Calculated properties

With GGA-PBEsol, we obtain for Y2Sc3AgSe8 [R3m] an electron band mass of 0.58 m0.
With r²SCAN, we obtain for Bi1 Ca2 O6 Sb1 [R-3] an electron band mass of 0.60 m0.
With r²SCAN, we obtain for Cd1 Cu2 Se4 Si1 [I-42m] an electron band mass of 0.11 m0.
With GGA-PBEsol, we obtain for Ag1 Li1 Mo1 O4 [I-4] an electron band mass of 0.91 m0.
Calculations on Al2 Hg1 Se2 [R-3m] with GGA-PBEsol (remark: doubtful: it relaxed to a cell whose proportions differ from the given one's by over 8%) yield an electron band mass of 0.27 m0.
With GGA-PBEsol, we obtain for Ba1 Cl6 Mg1 Tl2 [R-3] an electron band mass of 0.81 m0.
Calculations on Ag1 Al1 Se4 Si1 [I-4] with SCAN yield an electron band mass of 0.25 m0.
Calculations on NaTaO2 [P63/mmc] with r2SCAN+D3(BJ) yield an electron band mass of 1.15 m0.
With GGA-PBEsol, we obtain for Cs2 Li1 Na1 S2 [P-4m2] an electron band mass of 0.69 m0.
With WC, we obtain for Ba1 Si4 Sr1 [F-43m] an electron band mass of 0.20 m0.
Calculations on Cs1 Ge2 K1 Pd1 [P-6m2] with GGA-PBEsol yield an electron band mass of 0.31 m0.
Calculations on S8 Sc1 Y3 [P1] with GGA-PBEsol yield an electron band mass of 0.42 m0.
With SOGGA, we obtain for Ga1 Li2 S4 Tl1 [I-4] an electron band mass of 0.33 m0.
Calculations on Cd1 Cs1 Li1 O2 [P3m1] with optB86b-vdW yield an electron band mass of 0.29 m0.
With r²SCAN, we obtain for Br6 Cd1 Rh1 Tl1 [P312] an electron band mass of 0.95 m0.
With OFR2, we obtain for Ca1 Ga2 N1 P3 Si1 [Cm] an electron band mass of 0.18 m0.
Calculations on Mg3Zn2O5 [C2/m] with r²SCAN yield an electron band mass of 0.31 m0.
Calculations on Hg3 Mg2 Te5 [I-4m2] with r²SCAN yield an electron band mass of 0.07 m0.
Calculations on Ca2SiGeO6 [Pmc21] with r²SCAN yield an electron band mass of 0.45 m0.
Calculations on Al1 Ga1 In2 Se4 [P1] with PBEsol+D3(BJ) (remark: doubtful) yield an electron band mass of 0.27 m0.
Calculations on cesium bromodichloride [R-3m] with vdW-DF2 yield an electron band mass of 1.09 m0.
Calculations on Cs2La2SSe3 [P3m1] with WC yield an electron band mass of 0.57 m0.
Calculations on B1 N4 P1 Si1 [R3] with r²SCAN yield an electron band mass of 1.55 m0.
With r²SCAN, we obtain for K1 Rh1 Se2 [P-3m1] an electron band mass of 0.37 m0.